Calculated properties

[r2SCAN meta-GGA] Pt3AgCu4 (space group Pmm2), uniaxial strain ∥ [010]: -1%: maximum first-shell bond length around copper = 2.845 Å, average Poisson strain = 0.421 %
[DFT (PBEsol)] Co9Cu5 (space group Amm2), (001) in-plane biaxial strain of +1.2%: maximum first-shell bond length around copper = 2.523 Å, εzz (z normal to the (001) plane) = -1.010 %
[r2SCAN meta-GGA] Ba2CuO3 (space group Immm), uniaxial strain ∥ [010]: -2.4%: maximum first-shell bond length around copper = 2.008 Å, average Poisson strain = 0.724 %
[r2SCAN meta-GGA] Pd3Cu7 (space group C2/m), uniaxial strain ∥ [001]: -1.2%: maximum first-shell bond length around copper = 2.674 Å, average Poisson strain = 0.388 %
[r2SCAN meta-GGA] AgCu (space group P21/m), +0.75% uniaxial strain along [001]: maximum first-shell bond length around copper = 3.072 Å, average Poisson strain = -0.254 %
[HSE06 hybrid DFT] CuGaO2 (space group Pna21), -1.6% biaxial strain in the (010) plane: maximum first-shell bond length around copper = 2.296 Å, εzz (z normal to the (010) plane) = 1.945 %
[r2SCAN meta-GGA] La2NiCuSi4 (space group Amm2), (001) in-plane biaxial strain of +2.4%: maximum first-shell bond length around copper = 2.489 Å, εzz (z normal to the (001) plane) = -1.845 %
[r2SCAN meta-GGA] CuMnO2 (space group P-1), uniaxial strain ∥ [100]: +0.5%: maximum first-shell bond length around copper = 1.831 Å, average Poisson strain = -0.130 %